[GGA-PBEsol] Ga2Sr2BaSi2, thin film exposing the (010) face, slab thickness of about 12 Å, indexed in the ordered cell, Ba atoms nearest the surface replaced with La: density of states within about 0.2 eV of the Fermi level = 0.587 states/eV per atom
[HSE] (110)-oriented InCuTiMg surface in P4mm, d_slab = 8.5 Å: density of states within about 0.2 eV of the Fermi level = 0.675 states/eV per atom
[r2SCAN+D3(BJ)] NpOI in P4/nmm (remark: doubtful): density of states within about 0.2 eV of the Fermi level = 1.013 states/eV per atom, spin polarisation near the Fermi level = 100 %
[HSEsol] Sn2Ag2Ba3, thin film exposing the (001) face, slab thickness of about 8 Å, indexed in the ordered cell, Sn atoms nearest the surface replaced with Pb: density of states within about 0.2 eV of the Fermi level = 0.726 states/eV per atom
[GGA-PBEsol] (001)-oriented In2Au5 surface in C2/c, d_slab = 15.0 Å: density of states within about 0.2 eV of the Fermi level = 0.338 states/eV per atom
[rev-vdW-DF2] LaIr2SnSb in P4/nmm, (100) surface, 6.6 Å film: density of states within about 0.2 eV of the Fermi level = 0.773 states/eV per atom
[r²SCAN] (101)-oriented Ga3VNb4 surface in I4/mcm, d_slab = 11.1 Å: density of states within about 0.2 eV of the Fermi level = 0.825 states/eV per atom
[r²SCAN] (100)-oriented Ru2LaGeSi surface in I4mm, d_slab = 4.2 Å: density of states within about 0.2 eV of the Fermi level = 0.779 states/eV per atom
[PBEsol+D3(BJ)] (110)-oriented SnAu surface in P4/mmm, d_slab = 4.9 Å (remark: doubtful): density of states within about 0.2 eV of the Fermi level = 0.546 states/eV per atom
[LDA] (11-20)-oriented RhV2C surface in P6_3/mmc, d_slab = 5.7 Å: density of states within about 0.2 eV of the Fermi level = 1.021 states/eV per atom
[r²SCAN] Zn2Rh4Sr3, thin film exposing the (001) face, slab thickness of about 8 Å, indexed in the ordered cell, Rh atoms nearest the surface replaced with Pt (remark: doubtful): density of states within about 0.2 eV of the Fermi level = 0.671 states/eV per atom
[rev-vdW-DF2] (110)-oriented Al2Pt3La surface in Cmcm, d_slab = 19.0 Å: density of states within about 0.2 eV of the Fermi level = 0.478 states/eV per atom
[r2SCAN+SOC] GaPt2Sc2 in Immm: density of states within about 0.2 eV of the Fermi level = 0.539 states/eV per atom
[GGA-PBEsol] LaIr2Al2, (100) film, about 8 Å thick (on the ordered crystal's own axes), with Cd for the outermost Al: density of states within about 0.2 eV of the Fermi level = 0.542 states/eV per atom
[GGA-PBEsol] (100)-oriented Nb2Te3 surface in C2/m, d_slab = 12.4 Å: density of states within about 0.2 eV of the Fermi level = 0.498 states/eV per atom
[BLYP] (101)-oriented YLa4Mg5 surface in P4/mmm, d_slab = 11.4 Å: density of states within about 0.2 eV of the Fermi level = 1.190 states/eV per atom
[r²SCAN] La3ZnIn2 in P4/mmm, (110) surface, 8.0 Å film: density of states within about 0.2 eV of the Fermi level = 1.185 states/eV per atom
[GGA-PBEsol] (11-20)-oriented Zn6RhY2 surface in P-3m1, d_slab = 8.4 Å: density of states within about 0.2 eV of the Fermi level = 0.627 states/eV per atom
[r2SCAN+SOC] (111)-oriented TaH2 surface in Fm-3m, d_slab = 20.8 Å: density of states within about 0.2 eV of the Fermi level = 0.329 states/eV per atom
[vdW-DF-C09] (001)-oriented Al2IrLa surface in Cmcm, d_slab = 14.6 Å: density of states within about 0.2 eV of the Fermi level = 0.623 states/eV per atom
[HSE] MgScZnIn in F-43m, (110) surface, 7.2 Å film: density of states within about 0.2 eV of the Fermi level = 0.460 states/eV per atom
[r²SCAN] (001)-oriented InCu4Pd7 surface in P-1, d_slab = 13.2 Å: density of states within about 0.2 eV of the Fermi level = 0.407 states/eV per atom
[r2SCAN+rVV10] (001)-oriented CoZr2Ge surface in P2_1/m, d_slab = 20.6 Å: density of states within about 0.2 eV of the Fermi level = 0.838 states/eV per atom
[HSE] Pt7ZrGe2 in I4/mmm: density of states within about 0.2 eV of the Fermi level = 0.193 states/eV per atom
[r2SCAN+D3(BJ)-ATM] (001)-oriented Al2CuTi3 surface in P2/m, d_slab = 6.8 Å: density of states within about 0.2 eV of the Fermi level = 1.111 states/eV per atom
[GGA-PBEsol] PtZr2Ge2 in C2/m: density of states within about 0.2 eV of the Fermi level = 0.477 states/eV per atom
[BEEF-vdW] (101)-oriented In4AuRh surface in P4/mmm, d_slab = 3.7 Å: density of states within about 0.2 eV of the Fermi level = 0.657 states/eV per atom
[r2SCAN+rVV10] (010)-oriented NiPt5GeSi2 surface in Amm2, d_slab = 17.3 Å: density of states within about 0.2 eV of the Fermi level = 0.237 states/eV per atom
[HSE] (010)-oriented Ga2Pt4Ca3 surface in C2/m, d_slab = 6.4 Å (remark: doubtful): density of states within about 0.2 eV of the Fermi level = 0.370 states/eV per atom
[PBEsol+SOC] (100)-oriented Al4CuCo2Ru surface in I4/mmm, d_slab = 3.9 Å (remark: doubtful): density of states within about 0.2 eV of the Fermi level = 0.978 states/eV per atom
[r²SCAN] Pd2PtCo3, thin film exposing the (100) face, slab thickness of about 11 Å, indexed in the ordered cell, Pd atoms nearest the surface replaced with Ni: density of states within about 0.2 eV of the Fermi level = 0.910 states/eV per atom, spin polarisation near the Fermi level = -71.49 %, largest spin moment on one atom = 2.167 μB
[HSE] NiPd4Fe4 in I4/mmm (remark: doubtful: the cells may be in different spin or electronic states, so their differences needn't come from the stated change): density of states within about 0.2 eV of the Fermi level = 0.282 states/eV per atom, spin polarisation near the Fermi level = -27.28 %